Calculated properties

When Co2Ni3Pd3 in Cm is calculated with N12, the mean density of states in a window of roughly ±0.4 eV centred on E_F is 1.331 states/eV per atom, the spin polarisation near the Fermi level is -63.11 % and the largest local spin magnetic moment μ_spin is 1.759 μ_B.
When an O substitutional on C (OC) (site 2 of 2) in AlC3Ta4 MAX phase (doped with 4.17% oxygen) is calculated with rev-vdW-DF2, the mean density of states in a window of roughly ±0.4 eV centred on E_F is 0.334 states/eV per atom.
When an I substitutional on Se (ISe) (4-fold site) in BaCuMgSe3 in Cmcm (substituted fraction x = 1/18) is calculated with r2SCAN, the mean density of states in a window of roughly ±0.4 eV centred on E_F is 0.657 states/eV per atom.
When CaPdSn2 in Cmcm is calculated with SOGGA, the mean density of states in a window of roughly ±0.4 eV centred on E_F is 0.364 states/eV per atom.
We ran rVV10 on Hf4SSe4Te3 in P1 (remark: doubtful: it relaxed to a cell whose proportions differ from the given one's by over 8%) and found that its mean density of states in a window of roughly ±0.4 eV centred on E_F is 0.222 states/eV per atom.
We ran r2SCAN+SOC on Ga substituting for Si (site 3 of 3) in Ti13Si3 in Pmm2 (1 in 6) and found that its mean density of states in a window of roughly ±0.4 eV centred on E_F is 0.951 states/eV per atom.
When a neutral Au vacancy (site 1 of 4) in Au7Sb3 in P-1 (30-atom cell) is calculated with r2SCAN, the mean density of states in a window of roughly ±0.4 eV centred on E_F is 0.366 states/eV per atom.
When ZrTaIr2 in P4/mmm is calculated with PBEsol, the mean density of states in a window of roughly ±0.4 eV centred on E_F is 0.751 states/eV per atom.
We ran r2SCAN+D3(BJ) on a neutral Ti-on-Te antisite (site 2 of 7) in Zr3TiSeTe7 in P3m1 (36-atom cell) and found that its mean density of states in a window of roughly ±0.4 eV centred on E_F is 0.566 states/eV per atom.
When a neutral Si vacancy (VSi) (next to 4 Mo, 6 Si and 2 W) in MoSi4TiW2 in Pmm2 (32-atom simulation cell) is calculated with PBEsol, the mean density of states in a window of roughly ±0.4 eV centred on E_F is 0.577 states/eV per atom.
We ran HSE06 on Al2Hf2Ir2MnPt in P-4m2 and found that its mean density of states in a window of roughly ±0.4 eV centred on E_F is 0.193 states/eV per atom.
We ran r2SCAN on CuHfInNi in F-43m and found that its mean density of states in a window of roughly ±0.4 eV centred on E_F is 0.404 states/eV per atom.
We ran HISS on Ag substituting for Zn in La3Zn2Ga in P4/mmm (1 in 8) and found that its mean density of states in a window of roughly ±0.4 eV centred on E_F is 0.715 states/eV per atom.
We ran HSE06 on In substituting for Bi in YbAgBi in P63mc (1 in 12) and found that its mean density of states in a window of roughly ±0.4 eV centred on E_F is 0.174 states/eV per atom.
When Ge6Os7Yb4 in Im-3m is calculated with HISS, the mean density of states in a window of roughly ±0.4 eV centred on E_F is 0.536 states/eV per atom.
We ran TM on a Lu substitutional on Ti (LuTi) in L12 Rh3Ti (doped with 12.5% lutetium) and found that its mean density of states in a window of roughly ±0.4 eV centred on E_F is 0.898 states/eV per atom.
We ran HSE06 on GeLa8Se7 in I4/mmm and found that its mean density of states in a window of roughly ±0.4 eV centred on E_F is 0.436 states/eV per atom.
When Sn substituting for Si in Ca2Pt6Si3 in P31m (1 in 9) is calculated with HSE06, the mean density of states in a window of roughly ±0.4 eV centred on E_F is 0.301 states/eV per atom.
We ran HSEsol on a neutral Cu-on-W antisite defect (CuW) (14-fold site) in Al4CuRuW2 in Pmm2 (32-atom simulation cell) and found that its mean density of states in a window of roughly ±0.4 eV centred on E_F is 0.299 states/eV per atom.
When AuCuZr in P-6m2 is calculated with HSE12s, the mean density of states in a window of roughly ±0.4 eV centred on E_F is 0.531 states/eV per atom.
We ran PBEsol on a P substitutional on N (PN) in CCr3N in Cmcm (substituted fraction x = 1/6) and found that its mean density of states in a window of roughly ±0.4 eV centred on E_F is 0.857 states/eV per atom.
We ran r2SCAN on As substituting for Ge (site 2 of 2) in Y8Ge5S in I-4 (1 in 10) (remark: doubtful: the cells may differ in a second way, such as a distortion that only some of them made, so their differences needn't come from the stated change) and found that its mean density of states in a window of roughly ±0.4 eV centred on E_F is 0.676 states/eV per atom.
We ran r2SCAN on HfPdSb in P-62m and found that its mean density of states in a window of roughly ±0.4 eV centred on E_F is 0.598 states/eV per atom.
When a Ge substitutional on Al (GeAl) in AlCu2Ni in P4/mmm (substituted fraction x = 1/8) is calculated with PBEsol, the mean density of states in a window of roughly ±0.4 eV centred on E_F is 0.432 states/eV per atom.
We ran OFR2 on a neutral Hf vacancy (12-fold site) in Hf6GaBi2 in P-62m (27-atom cell) and found that its mean density of states in a window of roughly ±0.4 eV centred on E_F is 0.599 states/eV per atom.
When a Na substitutional on Ca (NaCa) (next to 8 In, 3 Pt and 2 Sn) in Ca2In3Pt2Sn in Cm (substituted fraction x = 1/8) is calculated with PBEsol, the mean density of states in a window of roughly ±0.4 eV centred on E_F is 0.372 states/eV per atom.
When Ca2Ge5Pt2Si in Amm2 is calculated with vdW-DF-C09, the mean density of states in a window of roughly ±0.4 eV centred on E_F is 0.316 states/eV per atom.
We ran r2SCAN on an Ir substitutional on Co (IrCo) (site 4 of 4) in Co7FePt8 in C2/m (substituted fraction x = 1/21) and found that its mean density of states in a window of roughly ±0.4 eV centred on E_F is 0.735 states/eV per atom, its spin polarisation near the Fermi level is -51.11 %, its net spin magnetic moment per cell is 60.52 μ_B and its largest local spin magnetic moment μ_spin is 3.382 μ_B.
We ran r2SCAN on a Ca substitutional on Ba (CaBa) (site 2 of 2) in Ba3FeO9Sn2 in P-3m1 (substituted fraction x = 1/9) and found that its mean density of states in a window of roughly ±0.4 eV centred on E_F is 0.098 states/eV per atom, its spin polarisation near the Fermi level is 93.48 %, its net spin magnetic moment per cell is 12 μ_B and its largest local spin magnetic moment μ_spin is 3.445 μ_B.
We ran PBEsol on Pd2YZn4 in P4_2/mnm and found that its mean density of states in a window of roughly ±0.4 eV centred on E_F is 0.366 states/eV per atom, its G_Hill is 30.03 GPa, its VRH Young's modulus is 82.82 GPa, its second-order elastic constant C11 is 140.2 GPa, its second-order elastic constant C12 is 100.4 GPa and its second-order elastic constant C13 is 92.26 GPa.
When a neutral H interstitial in Mo3ReS4Se4 in Pmm2 (24-atom cell) is calculated with r2SCAN+D3(BJ), the mean density of states in a window of roughly ±0.4 eV centred on E_F is 0.407 states/eV per atom.
We ran HSE12s on a neutral Ag-on-Zr antisite defect (AgZr) in Ag2Pd5Zr in I4/mmm (32-atom simulation cell) and found that its mean density of states in a window of roughly ±0.4 eV centred on E_F is 0.193 states/eV per atom.